Relaxed structures from a DFT study of interstitial H at the Te core of the 30° Shockley partial in CdTe (F-43m)

They can include metastable forms and reference structures, such as a clean host or a free molecule. Learned potentials proposed many of the starting structures, and made any amorphous part.

The defect in the dipole's cell (Cd288HTe288), relaxed in r2SCAN:
577
Lattice="24.8616 -22.7179 1.0841 23.4425 22.7179 -1.3517 0 0 18.5481" pbc="T T T"
Te 14.399 10.813 -0.655
Cd 33.173 11.843 -0.682
Te 30.512 10.872 -0.561
Te 19.812 7.056 -0.478
Te 27.886 7.078 -0.455
Cd 30.542 8.046 -0.534
Te 22.472 10.841 -0.486
Cd 17.083 11.758 -0.546
Cd 25.147 11.794 -0.493
Te 17.116 14.618 -0.548
Te 25.158 14.633 -0.472
Cd 19.806 15.555 -0.475
Cd 27.832 15.598 -0.524
Cd 27.962 4.247 -0.355
Cd 22.489 7.998 -0.444
Te 19.871 18.406 -0.396
Te 27.868 18.433 -0.441
Cd 22.562 19.373 -0.382
Te 30.875 -0.514 -0.125
Cd 17.454 0.38 -0.071
Cd 25.519 0.463 -0.131
Cd 33.488 0.509 -0.123
Te 20.352 -4.252 0.118
Cd 31.098 -3.354 0.113
Cd 23.016 -3.314 0.058
Te 36.615 -4.216 0.209
Te 33.911 -8.052 0.25
Cd 36.594 -7.098 0.331
Cd 15.054 -3.26 0.311
Cd 12.421 -7.17 0.56
Te 12.428 -4.37 0.57
Cd 39.324 -3.386 0.606
Te 9.727 -8.059 0.707
Cd 7.097 -3.302 0.807
Te 47.583 -0.499 0.847
Te 7.19 -0.465 0.922
Te 39.59 -0.507 0.901
Cd 44.935 0.47 0.908
Cd 4.555 0.505 1.066
Te 4.879 3.327 1.331
Cd 39.954 4.375 1.317
Cd 7.604 4.239 1.351
Te 39.93 7.178 1.399
Te 7.662 7.086 1.462
Cd 37.232 0.756 1.569
Te 37.253 3.512 1.635
Cd 10.383 7.95 1.602
Cd 34.538 8.119 1.619
Te 34.531 10.931 1.63
Te 13.136 3.189 1.665
Cd 13.064 11.786 1.652
Cd 15.81 4.186 1.817
Te 15.766 7.041 1.754
Te 31.9 7.109 1.783
Cd 18.449 7.982 1.834
Te 18.441 10.834 1.78
Te 26.493 10.852 1.824
Cd 21.123 11.776 1.83
Cd 29.162 11.805 1.763
Te 21.147 14.623 1.844
Te 29.15 14.635 1.791
Te 21.27 3.299 1.948
Cd 31.939 4.287 1.87
Te 23.859 7.072 1.88
Cd 26.528 8.018 1.861
Cd 23.828 15.578 1.851
Te 23.882 18.421 1.931
Cd 26.561 19.396 1.888
Te 29.312 3.287 1.971
Cd 23.939 4.235 1.978
Cd 13.703 0.396 2.082
Te 18.868 -0.487 2.249
Te 26.872 -0.495 2.196
Te 34.87 -0.506 2.207
Cd 21.513 0.474 2.184
Cd 29.523 0.461 2.178
Cd 24.398 -18.443 2.438
Te 24.376 -4.258 2.383
Te 32.491 -4.272 2.445
Cd 19.019 -3.31 2.445
Cd 27.049 -3.329 2.377
Te 21.715 -19.419 2.508
Te 24.47 -15.607 2.525
Cd 27.156 -14.659 2.504
Te 27.174 -11.817 2.526
Cd 29.861 -10.888 2.546
Te 21.779 -8.027 2.536
Te 29.847 -8.041 2.499
Cd 24.454 -7.093 2.484
Cd 35.182 -3.375 2.492
Cd 19.174 -14.615 2.615
Te 35.248 -11.898 2.644
Cd 21.821 -10.856 2.563
Cd 32.537 -7.133 2.557
Te 16.373 -4.291 2.598
Te 19.143 -11.795 2.656
Te 37.941 -8.061 2.663
Cd 16.417 -7.11 2.659
Cd 13.773 -10.874 2.833
Te 13.753 -8.06 2.888
Cd 40.637 -7.157 2.851
Te 40.693 -4.292 2.922
Cd 11.08 -3.534 2.884
Te 11.084 -0.644 2.939
Cd 8.378 -7.139 3.034
Cd 43.405 -3.367 3.009
Te 8.374 -4.315 3.112
Te 43.591 -0.517 3.217
Cd 8.454 0.535 3.241
Cd 40.977 0.512 3.225
Te 3.259 -0.48 3.388
Cd 0.609 0.482 3.443
Te 41.186 3.317 3.62
Te 8.976 3.299 3.681
Cd 38.59 8.112 3.731
Cd 11.749 4.114 3.942
Te 11.715 6.99 3.945
Te 35.903 7.212 3.93
Cd 35.858 4.414 3.967
Te 14.403 10.83 3.985
Cd 33.178 11.856 3.958
Cd 14.396 7.963 4.062
Cd 30.545 8.052 4.104
Te 30.518 10.879 4.077
Cd 17.089 11.768 4.093
Cd 25.155 11.8 4.146
Te 17.119 14.626 4.09
Cd 27.84 15.603 4.12
Te 17.222 3.289 4.18
Te 33.288 3.316 4.196
Te 19.825 7.07 4.163
Te 27.889 7.082 4.181
Cd 22.503 8.008 4.196
Te 22.479 10.85 4.151
Te 25.165 14.639 4.166
Cd 19.81 15.559 4.164
Te 19.874 18.41 4.242
Te 27.879 18.439 4.196
Te 25.308 3.294 4.307
Cd 19.9 4.226 4.258
Cd 27.962 4.251 4.281
Cd 22.566 19.374 4.259
Te 22.871 -0.483 4.508
Te 30.874 -0.512 4.512
Cd 17.514 0.474 4.549
Cd 25.526 0.467 4.503
Cd 33.488 0.51 4.514
H 11.372 -0.592 4.587
Te 14.865 -0.505 4.563
Cd 28.408 -18.443 4.735
Te 28.417 -4.267 4.706
Cd 31.098 -3.352 4.749
Cd 23.026 -3.314 4.698
Te 25.713 -19.404 4.751
Cd 20.427 -18.433 4.834
Te 28.489 -15.602 4.82
Cd 23.151 -14.648 4.849
Cd 25.832 -10.874 4.843
Te 25.804 -8.035 4.806
Cd 28.485 -7.11 4.811
Te 20.364 -4.259 4.766
Te 36.616 -4.216 4.845
Te 20.47 -15.604 4.926
Cd 31.185 -14.673 4.855
Te 23.151 -11.814 4.879
Te 31.213 -11.824 4.867
Te 33.913 -8.055 4.884
Cd 20.434 -7.088 4.859
Cd 15.018 -3.324 4.894
Cd 17.802 -10.859 4.985
Cd 33.913 -10.921 4.951
Te 17.767 -8.038 4.975
Cd 36.595 -7.098 4.965
Te 15.124 -11.792 5.142
Cd 12.407 -7.109 5.214
Cd 39.325 -3.386 5.242
Te 9.728 -8.043 5.349
Te 12.374 -4.288 5.263
Cd 7.117 -3.319 5.463
Te 39.589 -0.507 5.537
Te 47.583 -0.498 5.487
Cd 44.935 0.471 5.545
Te 7.254 -0.477 5.587
Cd 4.608 0.499 5.702
Te 4.893 3.327 5.961
Cd 7.61 4.255 5.992
Cd 39.954 4.376 5.954
Te 39.931 7.179 6.036
Te 7.663 7.102 6.091
Cd 37.232 0.757 6.205
Te 13.145 3.245 6.316
Te 37.254 3.514 6.272
Cd 10.38 7.97 6.254
Cd 34.539 8.127 6.257
Te 34.533 10.94 6.269
Cd 13.065 11.799 6.292
Te 15.774 7.052 6.398
Te 31.902 7.114 6.421
Te 18.447 10.845 6.418
Cd 29.171 11.821 6.401
Te 29.168 14.651 6.431
Cd 15.833 4.196 6.482
Cd 31.939 4.291 6.507
Te 23.868 7.079 6.519
Cd 18.456 7.994 6.473
Cd 26.537 8.026 6.499
Te 26.503 10.861 6.463
Cd 21.13 11.783 6.468
Te 21.153 14.63 6.482
Cd 23.835 15.585 6.49
Cd 26.576 19.402 6.531
Te 21.283 3.304 6.594
Te 29.312 3.29 6.608
Cd 23.951 4.242 6.617
Te 23.894 18.427 6.569
Te 26.871 -0.493 6.834
Te 34.87 -0.506 6.844
Cd 13.407 0.43 6.797
Cd 21.526 0.477 6.811
Cd 29.522 0.463 6.817
Te 18.876 -0.476 6.863
Te 24.38 -4.257 7.024
Cd 27.052 -3.327 7.016
Te 21.715 -19.418 7.144
Cd 24.398 -18.443 7.075
Cd 27.156 -14.657 7.139
Te 29.849 -8.039 7.134
Cd 24.456 -7.092 7.123
Te 32.492 -4.27 7.08
Cd 35.183 -3.375 7.128
Cd 19.001 -3.306 7.071
Te 24.471 -15.607 7.161
Te 27.175 -11.816 7.161
Cd 21.824 -10.856 7.203
Cd 29.862 -10.887 7.181
Te 21.782 -8.027 7.177
Cd 32.538 -7.13 7.189
Te 16.349 -4.267 7.22
Cd 19.176 -14.616 7.254
Te 35.248 -11.881 7.282
Te 19.146 -11.796 7.296
Te 37.942 -8.051 7.3
Cd 16.414 -7.088 7.29
Cd 13.77 -10.85 7.466
Te 13.748 -8.034 7.523
Cd 40.64 -7.151 7.49
Te 40.694 -4.287 7.56
Cd 43.406 -3.365 7.647
Cd 11.051 -3.261 7.583
Cd 8.395 -7.106 7.682
Te 8.405 -4.286 7.766
Te 43.591 -0.515 7.854
Cd 8.644 0.517 7.868
Cd 40.977 0.512 7.861
Te 3.279 -0.474 8.015
Te 11.175 -0.549 8.124
Cd 0.625 0.482 8.073
Te 8.96 3.329 8.318
Te 41.187 3.316 8.255
Cd 38.59 8.12 8.364
Cd 11.718 4.123 8.597
Cd 35.858 4.417 8.603
Te 11.717 7.005 8.585
Te 35.904 7.215 8.566
Te 14.406 10.841 8.623
Cd 33.178 11.863 8.598
Cd 14.395 7.976 8.703
Cd 30.546 8.057 8.742
Te 30.519 10.884 8.715
Cd 17.092 11.774 8.732
Te 17.122 14.632 8.727
Te 17.24 3.292 8.83
Te 33.288 3.318 8.832
Te 19.833 7.081 8.801
Te 27.891 7.085 8.82
Cd 22.511 8.016 8.834
Te 22.486 10.857 8.789
Cd 25.162 11.808 8.783
Te 25.174 14.647 8.804
Cd 19.813 15.563 8.801
Cd 27.849 15.617 8.758
Te 27.898 18.451 8.838
Te 25.311 3.296 8.948
Cd 19.91 4.239 8.901
Cd 27.965 4.253 8.92
Te 19.877 18.413 8.879
Cd 22.57 19.378 8.893
Te 14.95 -0.514 9.118
Te 22.862 -0.478 9.148
Te 30.876 -0.513 9.148
Cd 25.519 0.467 9.141
Cd 17.567 0.474 9.197
Cd 33.488 0.512 9.15
Te 28.42 -4.268 9.344
Cd 23.019 -3.31 9.332
Te 25.718 -19.403 9.385
Cd 28.413 -18.445 9.365
Te 25.808 -8.036 9.443
Cd 28.489 -7.111 9.449
Te 20.353 -4.25 9.393
Cd 31.101 -3.353 9.387
Cd 20.429 -18.434 9.472
Te 28.489 -15.603 9.453
Cd 31.183 -14.668 9.489
Cd 23.154 -14.65 9.486
Te 23.156 -11.815 9.516
Te 31.212 -11.818 9.503
Cd 25.836 -10.875 9.481
Te 33.911 -8.041 9.52
Cd 20.429 -7.079 9.494
Te 36.616 -4.212 9.483
Te 20.473 -15.605 9.563
Cd 33.908 -10.903 9.585
Cd 17.801 -10.85 9.619
Te 17.761 -8.028 9.606
Cd 36.596 -7.094 9.604
Cd 15 -3.313 9.551
Te 15.123 -11.784 9.771
Cd 12.414 -7.09 9.866
Te 12.365 -4.284 9.905
Cd 39.325 -3.384 9.88
Te 9.736 -8.038 9.99
Cd 7.13 -3.268 10.1
Te 47.589 -0.495 10.117
Te 39.589 -0.505 10.174
Te 7.256 -0.434 10.198
Cd 44.941 0.472 10.18
Cd 4.611 0.501 10.347
Te 4.88 3.333 10.6
Cd 7.591 4.268 10.624
Cd 39.955 4.374 10.588
Te 7.656 7.115 10.728
Te 39.933 7.178 10.666
Cd 37.231 0.757 10.841
Te 13.128 3.219 10.943
Te 37.254 3.513 10.908
Cd 10.365 8.002 10.872
Cd 34.54 8.126 10.894
Te 34.534 10.938 10.905
Cd 13.069 11.801 10.933
Te 15.771 7.05 11.032
Cd 29.175 11.831 11.038
Cd 15.8 4.192 11.108
Cd 31.94 4.291 11.144
Te 31.903 7.113 11.057
Cd 18.453 7.99 11.111
Cd 26.537 8.031 11.137
Te 18.446 10.843 11.056
Te 26.507 10.866 11.101
Cd 21.129 11.782 11.105
Te 21.153 14.629 11.118
Te 29.178 14.662 11.068
Cd 23.835 15.585 11.125
Te 21.284 3.304 11.236
Te 29.314 3.289 11.245
Te 23.868 7.082 11.159
Te 23.891 18.427 11.205
Cd 26.573 19.403 11.163
Cd 13.493 0.374 11.335
Cd 23.951 4.244 11.257
Te 18.877 -0.474 11.532
Te 26.871 -0.494 11.469
Te 34.869 -0.505 11.48
Cd 21.525 0.476 11.461
Cd 29.523 0.462 11.452
Cd 24.403 -18.444 11.711
Te 24.377 -4.257 11.655
Te 32.492 -4.271 11.72
Cd 19.002 -3.305 11.71
Cd 27.05 -3.328 11.651
Te 21.718 -19.417 11.781
Te 24.474 -15.607 11.799
Cd 27.161 -14.659 11.777
Te 27.178 -11.817 11.8
Cd 21.824 -10.855 11.837
Cd 29.866 -10.889 11.822
Te 21.781 -8.026 11.808
Te 29.85 -8.041 11.774
Cd 24.456 -7.091 11.757
Cd 32.538 -7.132 11.833
Cd 35.183 -3.374 11.767
Cd 19.176 -14.614 11.888
Te 35.245 -11.855 11.916
Te 19.146 -11.794 11.927
Te 37.943 -8.048 11.939
Cd 16.418 -7.083 11.93
Te 16.354 -4.267 11.86
Cd 13.773 -10.857 12.102
Cd 40.641 -7.15 12.128
Te 13.756 -8.043 12.161
Te 40.695 -4.286 12.197
Cd 8.403 -7.079 12.313
Cd 43.407 -3.364 12.283
Cd 11.111 -3.281 12.269
Te 8.433 -4.257 12.395
Te 43.591 -0.514 12.487
Cd 8.564 0.542 12.52
Cd 40.977 0.514 12.498
Te 3.27 -0.473 12.652
Te 11.162 -0.489 12.69
Cd 0.619 0.484 12.71
Te 8.948 3.344 12.947
Te 41.187 3.319 12.892
Cd 38.593 8.105 12.998
Cd 11.705 4.187 13.197
Cd 35.858 4.412 13.239
Te 11.703 7.048 13.204
Te 35.905 7.209 13.201
Cd 33.178 11.864 13.232
Cd 14.399 7.966 13.345
Te 14.407 10.833 13.262
Te 19.822 7.074 13.441
Cd 30.546 8.056 13.378
Te 22.479 10.852 13.426
Te 30.519 10.883 13.351
Cd 17.091 11.769 13.371
Cd 25.155 11.803 13.42
Te 17.12 14.627 13.365
Te 25.168 14.642 13.44
Cd 19.811 15.56 13.437
Cd 27.843 15.61 13.392
Te 17.223 3.288 13.454
Te 33.288 3.315 13.469
Cd 19.895 4.232 13.538
Te 27.89 7.084 13.457
Cd 22.5 8.01 13.472
Te 19.873 18.41 13.515
Te 27.887 18.444 13.47
Cd 22.565 19.376 13.528
Te 25.312 3.295 13.586
Cd 27.965 4.253 13.557
Te 14.901 -0.498 13.78
Te 22.874 -0.481 13.787
Te 30.873 -0.514 13.785
Cd 25.528 0.467 13.778
Cd 33.487 0.509 13.788
Cd 17.525 0.479 13.856
Te 25.715 -19.402 14.025
Cd 28.41 -18.442 14.008
Te 20.36 -4.256 14.027
Te 28.417 -4.268 13.98
Cd 31.098 -3.354 14.024
Cd 23.021 -3.313 13.969
Cd 20.429 -18.432 14.108
Te 28.492 -15.6 14.095
Cd 31.189 -14.672 14.139
Cd 23.153 -14.648 14.122
Te 31.213 -11.822 14.147
Cd 25.834 -10.875 14.117
Te 25.804 -8.036 14.08
Cd 20.433 -7.083 14.128
Cd 28.486 -7.112 14.086
Te 36.616 -4.213 14.12
Te 20.472 -15.603 14.199
Te 23.153 -11.814 14.153
Cd 33.912 -10.914 14.238
Te 17.768 -8.035 14.24
Te 33.912 -8.049 14.163
Cd 36.595 -7.095 14.243
Cd 15.019 -3.283 14.19
Cd 17.804 -10.855 14.253
Te 15.129 -11.8 14.4
Cd 12.412 -7.106 14.495
Cd 39.326 -3.384 14.517
Te 9.731 -8.037 14.622
Te 12.392 -4.297 14.571
Cd 7.122 -3.291 14.724
Te 7.234 -0.456 14.841
Te 39.591 -0.506 14.811
Te 47.58 -0.497 14.751
Cd 44.933 0.472 14.816
Cd 4.596 0.504 14.985
Cd 12.532 0.301 15.178
Te 4.881 3.331 15.24
Cd 39.955 4.374 15.227
Cd 7.603 4.248 15.279
Te 39.931 7.178 15.308
Te 7.663 7.097 15.376
Cd 37.232 0.755 15.479
Te 13.041 3.161 15.501
Te 37.254 3.512 15.545
Cd 10.38 7.96 15.544
Cd 34.537 8.119 15.529
Te 34.532 10.93 15.538
Cd 13.063 11.794 15.568
Cd 15.751 4.087 15.744
Te 15.741 6.974 15.667
Te 31.9 7.108 15.693
Cd 18.413 7.954 15.748
Te 18.431 10.813 15.692
Te 26.499 10.859 15.736
Cd 21.112 11.765 15.742
Cd 29.168 11.819 15.674
Te 29.166 14.649 15.703
Cd 31.939 4.287 15.781
Te 23.863 7.076 15.794
Cd 26.532 8.024 15.774
Te 21.143 14.615 15.755
Cd 23.823 15.575 15.761
Te 23.881 18.418 15.84
Cd 26.562 19.394 15.795
Te 21.278 3.299 15.87
Te 29.313 3.286 15.882
Cd 23.944 4.24 15.893
Te 26.871 -0.495 16.109
Te 34.87 -0.507 16.117
Cd 21.523 0.472 16.092
Cd 29.522 0.46 16.091
Te 18.881 -0.482 16.159
Cd 24.399 -18.443 16.349
Te 24.376 -4.258 16.295
Cd 18.996 -3.31 16.336
Cd 27.049 -3.329 16.289
Te 21.715 -19.417 16.419
Te 24.471 -15.607 16.436
Cd 27.158 -14.658 16.415
Te 27.175 -11.817 16.437
Te 21.778 -8.026 16.449
Te 29.848 -8.042 16.411
Cd 24.453 -7.092 16.395
Te 32.491 -4.272 16.357
Cd 35.182 -3.375 16.404
Cd 19.175 -14.615 16.526
Cd 21.822 -10.855 16.475
Cd 29.863 -10.89 16.461
Cd 32.537 -7.132 16.47
Te 16.354 -4.273 16.501
Te 35.247 -11.887 16.565
Te 19.144 -11.795 16.567
Te 37.941 -8.055 16.576
Cd 16.422 -7.084 16.56
Cd 13.778 -10.886 16.73
Te 13.768 -8.075 16.776
Cd 40.638 -7.155 16.765
Te 40.693 -4.289 16.834
Cd 43.405 -3.366 16.92
Cd 11.058 -3.255 16.873
Cd 8.393 -7.101 16.951
Te 8.405 -4.281 17.032
Te 43.591 -0.516 17.127
Cd 8.63 0.42 17.149
Cd 40.977 0.513 17.137
Te 3.251 -0.481 17.283
Cd 0.603 0.484 17.346
Te 11.202 -0.539 17.462
Te 41.186 3.317 17.531
Te 8.932 3.263 17.594
Cd 38.591 8.11 17.64
Cd 11.691 4.036 17.824
Te 35.904 7.21 17.839
Cd 35.858 4.413 17.877
Te 11.714 6.939 17.857
Cd 14.382 7.944 17.963
Te 17.203 3.232 18.089
Te 33.288 3.315 18.107
Te 25.307 3.291 18.221
Cd 19.861 4.209 18.162
Te 14.855 -0.548 18.305
Te 22.863 -0.483 18.427
Cd 28.409 -18.444 18.644
Te 28.417 -4.268 18.617
Te 25.713 -19.403 18.663
Cd 20.427 -18.433 18.746
Te 28.488 -15.603 18.732
Te 25.804 -8.036 18.717
Cd 28.485 -7.111 18.722
Te 20.47 -15.604 18.837
Cd 31.186 -14.678 18.774
Cd 23.152 -14.649 18.759
Te 23.151 -11.815 18.79
Te 31.212 -11.827 18.784
Cd 25.832 -10.875 18.755
Cd 20.429 -7.079 18.769
Cd 17.8 -10.855 18.892
Cd 33.911 -10.917 18.87
Te 17.762 -8.034 18.879
Te 15.124 -11.795 19.048
